Zr8Ru3Zn (P422) by DFT (r2SCAN) -> gravimetric H2 uptake in the first step 0.37 %
Zr7Ni3 (P63mc) by DFT (r2SCAN) -> gravimetric H2 uptake in the first step 0.49 %
Y2GaSn (P21/m) by DFT (r2SCAN) -> gravimetric H2 uptake in the first step 0.14 %